DFT results

We ran DFT-PBEsol on tetragonal AlSb4SnZr10 in I422, #97 and found that its bulk modulus is 121 GPa.
When PtCo2CuRuAl5 in Cm is calculated with PET-OMat-S (machine-learned potential), the bulk modulus is 149 GPa.
When tetragonal AgNiTi4 in P4/mmm, #123 is calculated with DFT-r2SCAN, the bulk modulus is 134 GPa.
We ran PET-OMat-S+D3(BJ) (machine-learned potential) on Hf2Zr2SnS10 in C2/m and found that its bulk modulus is 41 GPa.
We ran DFT-r2SCAN on tetragonal Hg3Se4Zn in I-42m, #121 and found that its bulk modulus is 53 GPa.
We ran DFT-PBEsol on orthorhombic HfNi5RuZn in Amm2, #38 and found that its bulk modulus is 204 GPa.
When triclinic Ag3Br2Cl2 in P-1, #2 is calculated with MACE-MPA-0 (machine-learned potential), the bulk modulus is 17 GPa.
When hexagonal Co9Fe in P-6m2, #187 is calculated with PET-OMat-S (machine-learned potential), the bulk modulus is 132 GPa.